With AM05, we obtain for ScZrRuIr (F-43m) a DOS near E_F (about ±0.2 eV) of 0.249 states/eV per atom. Calculations on CaPtAl₂ (R3m) (fixed BaPtAl₂ cell) with MS2 yield a DOS near E_F (about ±0.2 eV) of 0.492 states/eV per atom and an average electron speed at the Fermi level of 6.435 10⁵ m/s. Calculations on W2Mo3C5 (P-6m2) with r²SCAN yield a DOS near E_F (about ±0.2 eV) of 0.178 states/eV per atom. With r²SCAN, we obtain for Nb₃Mo₂Ru (P4/mmm) (fixed V₃Mo₂Ru cell) a DOS near E_F (about ±0.2 eV) of 0.546 states/eV per atom, an isotropically averaged Drude plasma energy of 6.918 eV, an ω_p (basal plane) of 7.382 eV, a free-carrier plasma energy in the c direction of 5.881 eV, a directionally averaged resistivity–mean free path product of 7.728 10⁻¹⁶ Ω m² and a bulk resistivity × MFP, basal plane of 6.933 10⁻¹⁶ Ω m². With r2SCAN-L, we obtain for CaAg₃Ga (I4mm) a DOS near E_F (about ±0.2 eV) of 0.421 states/eV per atom. Experimentally, MnPt3 (Pm-3m) has an ordered moment of 3.64 μB (Cu3Au type, for Mn, ordered state). Calculations on L12 MnPt₃ (Pm3̄m) with OFR2 yield a DOS near E_F (about ±0.2 eV) of 0.756 states/eV per atom, an average electron speed at the Fermi level of 4.178 10⁵ m/s, a spin polarization ratio near the Fermi energy of 21.46 % and a largest atomic spin magnetic moment of 3.844 Bohr magnetons. With LDA, we obtain for La₂InTe (P4/mmm) a DOS near E_F (about ±0.2 eV) of 0.752 states/eV per atom and an average electron speed at the Fermi level of 3.470 10⁵ m/s. Calculations on InNi₂Si₂ (I4/mmm) with LDA yield a DOS near E_F (about ±0.2 eV) of 0.452 states/eV per atom. With r²SCAN, we obtain for PtCu3 (Pmmm) a DOS near E_F (about ±0.2 eV) of 0.331 states/eV per atom, an average electron speed at the Fermi level of 7.130 10⁵ m/s, a Hill shear modulus of 59.98 GPa, a VRH-averaged elastic modulus E of 162.5 GPa, a polycrystalline Poisson's ratio ν (Hill average) of 0.354 and an isotropic aggregate V_P of 4.569 km/s. Calculations on Ru₂CuAl (P4/mmm) with WC yield a DOS near E_F (about ±0.2 eV) of 0.835 states/eV per atom and an average electron speed at the Fermi level of 3.799 10⁵ m/s. With LDA, we obtain for Ru₅Ge (P2/m) a DOS near E_F (about ±0.2 eV) of 1.087 states/eV per atom. With r²SCAN, we obtain for Cu₄ZnSn (F4̄3m) a DOS near E_F (about ±0.2 eV) of 0.198 states/eV per atom, an isotropically averaged Drude plasma energy of 5.792 eV and a directionally averaged resistivity–mean free path product of 14.69 10⁻¹⁶ Ω m². Calculations on ZrVSb (I4/mmm) with AM05 yield a DOS near E_F (about ±0.2 eV) of 0.646 states/eV per atom. Calculations on vanadium monosulfide (P6̄m2) (fixed NbS cell) with GGA-PBEsol yield a DOS near E_F (about ±0.2 eV) of 0.971 states/eV per atom and an average electron speed at the Fermi level of 2.893 10⁵ m/s. Calculations on FePdP (P4/nmm) with LAK yield a DOS near E_F (about ±0.2 eV) of 0.586 states/eV per atom, a spin polarization ratio near the Fermi energy of -48.39 % and a largest atomic spin magnetic moment of 1.493 Bohr magnetons. Calculations on CsCl-type LiHg (Pm-3m) with GGA-PBEsol yield a DOS near E_F (about ±0.2 eV) of 0.299 states/eV per atom, an average electron speed at the Fermi level of 11.96 10⁵ m/s, a Hill shear modulus of 19.82 GPa, a VRH-averaged elastic modulus E of 50.92 GPa, a stiffness matrix element C11 of 52.18 GPa and a stiffness matrix element C12 of 33.02 GPa. Calculations on Mg3Sc2Os (P4/mmm) with AM05 yield a DOS near E_F (about ±0.2 eV) of 0.417 states/eV per atom. Calculations on AgYAl (P63/mmc) with GGA-PBEsol yield a DOS near E_F (about ±0.2 eV) of 0.620 states/eV per atom, a Hill shear modulus of 45.89 GPa, a VRH-averaged elastic modulus E of 115.5 GPa, a stiffness matrix element C11 of 170.4 GPa, a stiffness matrix element C12 of 57.47 GPa and a stiffness matrix element C13 of 53.39 GPa. Calculations on Mg2Y2LuIn (P-3m1) (+1.5% biaxial strain in the (0001) plane) with PBEsol+SOC yield a DOS near E_F (about ±0.2 eV) of 0.857 states/eV per atom. Calculations on Pd2CuAl3 (P-3m1) with r2SCAN-L yield a DOS near E_F (about ±0.2 eV) of 0.218 states/eV per atom. With HSE, we obtain for AgCuAl2 (Pmm2) a DOS near E_F (about ±0.2 eV) of 0.146 states/eV per atom. Calculations on dicobalt silicide (P6̄2m) with AM05 yield a DOS near E_F (about ±0.2 eV) of 0.986 states/eV per atom, a spin polarization ratio near the Fermi energy of -47.54 % and a largest atomic spin magnetic moment of 0.977 Bohr magnetons. With r²SCAN, we obtain for VCo₂Zn (P4/mmm) (sheared by +3% between the [110] and [001] axes) a DOS near E_F (about ±0.2 eV) of 1.050 states/eV per atom, an average electron speed at the Fermi level of 1.816 10⁵ m/s, an elastic strain energy of 2.893 meV per atom and a shear stress component of 2.732 GPa. With GGA-PBEsol, we obtain for Rh2PtInB (P4/mmm) (remark: doubtful: the average over energy may be far from the value at the Fermi level itself, and can even change the other way) a DOS near E_F (about ±0.2 eV) of 0.184 states/eV per atom. With LDA+SOC, we obtain for Ni2AuCu (Cmmm) a DOS near E_F (about ±0.2 eV) of 1.311 states/eV per atom, a largest atomic spin magnetic moment of 0.195 Bohr magnetons and a largest absolute orbital contribution to an atom's magnetic moment of 0.012 Bohr magnetons. Calculations on LaNiAl4Ge2 (R-3m) (-2% biaxial strain in the (0001) plane) with vdW-DF-C09 yield a DOS near E_F (about ±0.2 eV) of 0.228 states/eV per atom. With BLYP, we obtain for LuNi₂Si₂ (I4/mmm) a DOS near E_F (about ±0.2 eV) of 0.591 states/eV per atom. Calculations on Rh₂CuPb (Fm3̄m) with optB86b-vdW yield a DOS near E_F (about ±0.2 eV) of 0.403 states/eV per atom and an average electron speed at the Fermi level of 5.094 10⁵ m/s. Calculations on Sn₃SSe₃Te₂ (P3m1) with LDA yield a DOS near E_F (about ±0.2 eV) of 0.273 states/eV per atom. With GAM, we obtain for Cu₂GeSe₂Te (Imm2) a DOS near E_F (about ±0.2 eV) of 0.071 states/eV per atom. Calculations on Cu₃Co₄Ge₂ (P3̄m1) with LDA yield a DOS near E_F (about ±0.2 eV) of 0.891 states/eV per atom, a spin polarization ratio near the Fermi energy of -46.27 % and a largest atomic spin magnetic moment of 0.642 Bohr magnetons. Calculations on ordered YTe₀.₅Se₀.₅ (P4mm) (fixed In₂TeSe cell) with LDA yield a DOS near E_F (about ±0.2 eV) of 0.605 states/eV per atom and an average electron speed at the Fermi level of 5.338 10⁵ m/s.